- cubic diamond (carbon), complex formed by an oxygen substitutional and a magnesium substitutional, charge -2, Cs symmetry, atom: the defect's O, with 2 C and 1 Mg as neighbours: r2SCAN Einstein frequency along the stiffest axis (all other atoms fixed) 971 cm⁻¹, Einstein wavenumber along the intermediate principal axis (all other atoms fixed) 942 cm⁻¹, single-atom vibrational frequency in the softest direction with all other atoms frozen 455 cm⁻¹
- 4H-silicon carbide, complex formed by magnesium substituting for silicon and gallium substituting for silicon, 4H polytype, charge -1, Cs symmetry, atom: the defect's Mg, with 4 C as neighbours: r2SCAN (remark: the ground state's spin is unsure) Einstein frequency along the stiffest axis (all other atoms fixed) 389 cm⁻¹, Einstein wavenumber along the intermediate principal axis (all other atoms fixed) 347 cm⁻¹, single-atom vibrational frequency in the softest direction with all other atoms frozen 330 cm⁻¹